Calculated properties

* a-InGaZnO₄ (cooling rate 270 K/ps), In atom (neighbours O at 2.04, 2.08, 2.08 and 2.09 Å; nearest metal In at 3.12 Å; 2.55 Å from the defect) at interstitial H (charge +1; as a hydroxyl; nearest metals Zn at 2.4 Å, In at 2.6 Å, Ga at 2.6 Å, In at 2.8 Å and In at 2.9 Å): HSE06 on r2SCAN geometries (remark: such values missed their lab check, which had only other elements; a learned potential made the glass) quadrupole coupling C_Q of ¹¹⁵In -271 MHz, field-gradient asymmetry η 0.49
* amorphous SiO₂ with 4.1 OH/nm², band of the skeletal bend at Si bonded to C and three O (mixed with the antisymmetric Si-O stretch of O bonded to C and Si; one mode per cell) at the reacting site after the step O-H* + Si(nPr)(OMe)3 → O-Si(nPr)(OMe)2* + MeOH, 1.5 nm² cell: rev-vdW-DF2 (remark: such values missed their lab check in r2SCAN+rVV10; one small patch, and a learned potential made the glass; the product may have lower forms) harmonic wavenumber 806 cm-1
* CoSi₂(111) without adsorbates, its outer trilayer consisting of one Co plane between two Si planes, surface Co atom (bonded to H and 7 Si, and to C of the adsorbate; 0.4 Å below the adsorbate-free surface's top heavy atom) beside intact adsorbed MgCp2, coverage 0.91 per nm²: PBEsol ΔSCF on r2SCAN+rVV10 geometries (remark: its lab check passed, but had no case like this; partly dissociated, with a bond stretched by over 18%; its calibration, in a metal, may not carry over) core-level Co 2p3/2 binding energy (from the Fermi level, calibrated to one measured line) 778.51 eV
* Y-doped wurtzite Al₀.₆₇Sc₀.₃₃N with Y on 16.7% of cation sites, (0001) film at -1% biaxial strain, one quasi-random Al24Sc16Y8N48 cell: r2SCAN+rVV10 (remark: not checked against measurements) static permittivity perpendicular to c (at fixed strain) 10.54, static permittivity along c (at fixed strain) 14.76
* the gas-phase ion-pair formation e⁻ + SeH(SiMe3) → SeH⁻ + SiMe3⁺ + e⁻: CCSD(T)//ωB97X-D3(BJ) (remark: not checked against measurements) thermochemical threshold energy at 0 K 7.65 eV
* a shorted capacitor of polar (Pca21) Hf0.5Zr0.5O2 (111) between Ru(0001) electrodes, 6 cation planes thick, ordered alloy, at -2% biaxial strain, hcp Ru strained to fit the film, abrupt single-domain model, polarization counted from cubic fluorite: TASK on r2SCAN+rVV10 geometries (remark: not checked against measurements) out-of-plane electric field in the film (negative if it opposes the polarization) 1.7 MV/cm
* the gas-phase reaction Zn(iBu)2 → Zn(iBu) + iBu: a collision-limit estimate on PBE0-D3(BJ) (remark: not checked against measurements) log10 of an upper bound on the high-pressure rate constant in s⁻¹ (200 °C) -9.8, log10 of an upper bound on the high-pressure rate constant in s⁻¹ (300 °C) -4.4, log10 of an upper bound on the high-pressure rate constant in s⁻¹ (400 °C) -0.6
* N₂/RuAl(110), clean surface, coverage 1.00 per nm², intact: r2SCAN+rVV10 shortest bond from adsorbate N to surface Ru 1.97 Å, largest change in N-N bond length on adsorption 0.019 Å
* combined attack of HF and H₃O⁺ on a Si(OH)₃-OSi(OH)F₂ cluster representing SiO₂ with Si–O bond rupture in aqueous medium, 3 further explicit waters, etchant at 1 mol/L, its parts already together, associative path: LC-ωPBE-D3(BJ)/SMD//B3LYP-D4 (remark: this method missed its lab check) Gibbs energy barrier at 25 °C (largest rise from the reactants or any minimum reached first) 62.3 kJ/mol, log10 of the Eyring rate per bond in s⁻¹ (25 °C, 1 mol/L of preassociated etchant) 1.9
* amorphous In-Zn oxide (In:Zn = 1:2), nearest metal to an H on metal at an O vacancy holding two H (charge 0): r2SCAN ΔSCF (remark: not checked against measurements; a learned potential made the glass) core-level Zn 2p binding-energy shift (relative to its element's mean in the defect-free film, mean over 4 sites where that is Zn) 0.06 eV, core-level Zn 2p binding-energy shift (relative to its element's mean in the defect-free film, lowest of 4 sites where that is Zn) -0.22 eV, core-level Zn 2p binding-energy shift (relative to its element's mean in the defect-free film, highest of 4 sites where that is Zn) 0.31 eV, scatter (1σ) of the core-level Zn 2p binding-energy shift (over 4 sites where that is Zn) 0.22 eV
* amorphous Ga-Zn-O with Ga:Zn = 1:2, O vacancy (charge +1; the missing O was bonded to 1 Ga and 3 Zn; nearest metals Ga at 1.6 Å, Zn at 2.3 Å, Zn at 2.4 Å, Zn at 2.5 Å and Ga at 3.5 Å): HSE06 on r2SCAN geometries (remark: not checked against measurements; a learned potential made the glass; this form is never the stable one in HSE06) standard deviation of the whole ESR pattern from In, Ga and H hyperfine splittings 75.3 mT, standard deviation of the whole ESR pattern from In, Ga and H hyperfine splittings (without the nucleus that adds most) 1.2 mT, participation ratio of the spin (as a share of a cell of about 160 atoms) 0.036
* wurtzite GaN with Ca on 16.7% of the cation sites and Hf on 16.7% of the cation sites, (0001) film at -2% biaxial strain, one quasi-random Ga32Ca8Hf8N48 cell: DFT (LDA) (remark: not checked against measurements) longitudinal sound speed along c at open circuit 6.45 km/s